DFT results

Task: estimate the r2SCAN result for Sr2Si5N8 in Pmn21.
Answer: rms displacement at 298 K (Sr, a) 0.091 Å, rms displacement at 298 K (Sr, b) 0.081 Å, rms displacement at 298 K (Sr, c) 0.088 Å, rms displacement at 298 K (Si, a) 0.054 Å, rms displacement at 298 K (Si, b) 0.057 Å and rms displacement at 298 K (Si, c) 0.054 Å

Q: What does r2SCAN give for RbZnBP2O8 in P-1?
A: The rms displacement at 298 K (O, a) is 0.112 Å, the rms displacement at 298 K (O, b) is 0.118 Å and the rms displacement at 298 K (O, c) is 0.114 Å.

Task: estimate the r2SCAN result for Cu2InGaSe4 in I-4.
Answer: rms displacement at 298 K (Se, c) 0.101 Å and rms displacement at 298 K (Se, perpendicular to c) 0.100 Å

Task: estimate the r2SCAN result for CuZnP2O7 in P-1.
Answer: rms displacement at 298 K (P, a) 0.067 Å, rms displacement at 298 K (P, b) 0.064 Å, rms displacement at 298 K (P, c) 0.079 Å, rms displacement at 298 K (O, a) 0.090 Å, rms displacement at 298 K (O, b) 0.083 Å and rms displacement at 298 K (O, c) 0.103 Å

Q: What does r²SCAN+U give for SrV2O(PO4)2 in Pnma?
A: The rms displacement at 298 K (Sr, a) is 0.085 Å, the rms displacement at 298 K (Sr, b) is 0.078 Å, the rms displacement at 298 K (Sr, c) is 0.125 Å, the rms displacement at 298 K (V, a) is 0.066 Å, the rms displacement at 298 K (V, b) is 0.063 Å and the rms displacement at 298 K (V, c) is 0.076 Å.

Q: What does r²SCAN+U+rVV10 give for (VO)2F4·3H2O in C2/c?
A: The rms displacement at 298 K (V, a) is 0.103 Å, the rms displacement at 298 K (V, b) is 0.091 Å, the rms displacement at 298 K (V, c) is 0.087 Å, the rms displacement at 298 K (O, a) is 0.128 Å, the rms displacement at 298 K (O, b) is 0.123 Å and the rms displacement at 298 K (O, c) is 0.135 Å.

Q: What does r²SCAN+rVV10 give for CoTe2 in P-3m1?
A: The rms displacement at 298 K (Co, c) is 0.101 Å, the rms displacement at 298 K (Co, perpendicular to c) is 0.091 Å, the rms displacement at 298 K (Te, c) is 0.102 Å and the rms displacement at 298 K (Te, perpendicular to c) is 0.092 Å.

Q: What does r2SCAN give for CaLaAlO4 in I4mm?
A: The rms displacement at 298 K (Ca, c) is 0.069 Å, the rms displacement at 298 K (Ca, perpendicular to c) is 0.088 Å, the rms displacement at 298 K (La, c) is 0.057 Å, the rms displacement at 298 K (La, perpendicular to c) is 0.064 Å, the rms displacement at 298 K (Al, c) is 0.080 Å and the rms displacement at 298 K (Al, perpendicular to c) is 0.054 Å.